Calculated properties

With r2SCAN, we obtain for the neutral W vacancy in W₃Ag in #221 (supercell of 32 atoms) an average outward relaxation of the first-neighbor shell around the defect of -0.016 Å and a maximum host-atom displacement Δr_max of 0.099 Å. Calculations on the neutral Sb vacancy in Rh₂Sb in #62 (supercell of 24 atoms) with r2SCAN yield an average outward relaxation of the first-neighbor shell around the defect of -0.081 Å and a maximum host-atom displacement Δr_max of 0.601 Å. Calculations on a neutral Pd-on-Ti antisite in ScTiPd6 in P4/mmm (32-atom cell) with r2SCAN yield an average outward relaxation of the first-neighbor shell around the defect of 0.030 Å and a maximum host-atom displacement Δr_max of 0.037 Å. Calculations on a neutral Cd antisite on the Co site in CdCoC₂O₆ in #148 (supercell of 40 atoms) with PBEsol yield an average outward relaxation of the first-neighbor shell around the defect of 0.141 Å and a maximum host-atom displacement Δr_max of 0.158 Å. Calculations on a neutral Al vacancy (14-fold site) in Ru3CoRh2Al6 in Cmmm (36-atom cell) with r2SCAN yield an average outward relaxation of the first-neighbor shell around the defect of -0.023 Å and a maximum host-atom displacement Δr_max of 0.089 Å. Calculations on a neutral Ni antisite on the Cu site (next to 12 Cu, 1 La and 1 Ni) in LaNiCu₁₁ in #2 (supercell of 26 atoms) with r2SCAN yield an average outward relaxation of the first-neighbor shell around the defect of -0.015 Å and a maximum host-atom displacement Δr_max of 0.060 Å. Calculations on a neutral Al antisite on the Hf site in Hf₃Au₂CuAl₃ in #157 (supercell of 27 atoms) with r2SCAN yield an average outward relaxation of the first-neighbor shell around the defect of -0.009 Å and a maximum host-atom displacement Δr_max of 0.085 Å. Calculations on the neutral Rh vacancy (site 3 of 3) in La₂MnRh₄Ge₃ in #115 (supercell of 30 atoms) with r2SCAN (remark: not the ground state) yield an average outward relaxation of the first-neighbor shell around the defect of -0.132 Å and a maximum host-atom displacement Δr_max of 0.367 Å. With r2SCAN, we obtain for the neutral Cd vacancy (site 2 of 5) in MgCd₅STe₅ in #156 (supercell of 36 atoms) an average outward relaxation of the first-neighbor shell around the defect of -0.264 Å and a maximum host-atom displacement Δr_max of 0.282 Å. With r2SCAN, we obtain for a neutral C antisite on the Ge site (site 1 of 4) in Ge₂Si₃C₂ in #8 (supercell of 42 atoms) an average outward relaxation of the first-neighbor shell around the defect of -0.364 Å and a maximum host-atom displacement Δr_max of 0.386 Å. Calculations on a neutral Ti antisite on the Al site (next to 5 Al, 8 Co and 1 Ti) in TiCo₅Al₄ in #123 (supercell of 40 atoms) with PBEsol yield an average outward relaxation of the first-neighbor shell around the defect of 0.008 Å and a maximum host-atom displacement Δr_max of 0.043 Å. Calculations on the neutral Ca vacancy in rubidium calcium chloride in #161 (supercell of 40 atoms) with r2SCAN yield an average outward relaxation of the first-neighbor shell around the defect of -0.102 Å and a maximum host-atom displacement Δr_max of 0.445 Å. Calculations on the neutral Rh vacancy in TaRhNi₄ in #216 (supercell of 24 atoms) with r2SCAN yield an average outward relaxation of the first-neighbor shell around the defect of -0.006 Å and a maximum host-atom displacement Δr_max of 0.027 Å. With r2SCAN, we obtain for a neutral La antisite on the Ga site in LaScGa₂ in #123 (supercell of 32 atoms) an average outward relaxation of the first-neighbor shell around the defect of 0.026 Å and a maximum host-atom displacement Δr_max of 0.178 Å. Calculations on the neutral O vacancy (next to 1 Mg and 3 Zn) in ordered Mg₀.₅Zn₀.₅O in #186 (supercell of 32 atoms) with r2SCAN yield an average outward relaxation of the first-neighbor shell around the defect of -0.106 Å and a maximum host-atom displacement Δr_max of 0.155 Å. With PBEsol, we obtain for the neutral Pd vacancy in LaPdBi₂ in #12 (supercell of 32 atoms) an average outward relaxation of the first-neighbor shell around the defect of -0.108 Å and a maximum host-atom displacement Δr_max of 0.121 Å. With r2SCAN, we obtain for the neutral La vacancy (12-fold site) in La₅Pd₂Au in #140 (supercell of 32 atoms) an average outward relaxation of the first-neighbor shell around the defect of -0.106 Å and a maximum host-atom displacement Δr_max of 0.749 Å. Calculations on a neutral B vacancy in LaRuCoB2 in I-4m2 (25-atom cell) with r2SCAN yield an average outward relaxation of the first-neighbor shell around the defect of -0.043 Å and a maximum host-atom displacement Δr_max of 0.216 Å. With rVV10, we obtain for a neutral V-on-S antisite (site 6 of 6) in Mo3VS6Se2 in P3m1 (36-atom cell) an average outward relaxation of the first-neighbor shell around the defect of -0.118 Å and a maximum host-atom displacement Δr_max of 0.203 Å. Calculations on the neutral Ag vacancy (9-fold site) in Sc₃Ag₄Ge₂ in #157 (supercell of 27 atoms) with r2SCAN yield an average outward relaxation of the first-neighbor shell around the defect of -0.212 Å and a maximum host-atom displacement Δr_max of 0.420 Å. With r2SCAN, we obtain for the neutral Cu vacancy (next to 8 Pt and 4 Ru) in RuPt₄Cu₂Al in #123 (supercell of 32 atoms) an average outward relaxation of the first-neighbor shell around the defect of -0.035 Å and a maximum host-atom displacement Δr_max of 0.041 Å. With r2SCAN, we obtain for a neutral Ba vacancy (next to 3 Pd) in Ba8Pd3Cu in R-3m (24-atom cell) an average outward relaxation of the first-neighbor shell around the defect of 0.055 Å and a maximum host-atom displacement Δr_max of 0.103 Å. With r2SCAN, we obtain for a neutral W-on-Mo antisite (next to 4 Mo and 4 W) in W5Mo3 in Pmm2 (32-atom cell) an average outward relaxation of the first-neighbor shell around the defect of 0.002 Å and a maximum host-atom displacement Δr_max of 0.002 Å. Calculations on a neutral Hf vacancy (site 2 of 3) in Hf3Se2Te4 in P3m1 (36-atom cell) with r2SCAN+D3(BJ) yield an average outward relaxation of the first-neighbor shell around the defect of -0.007 Å and a maximum host-atom displacement Δr_max of 0.102 Å.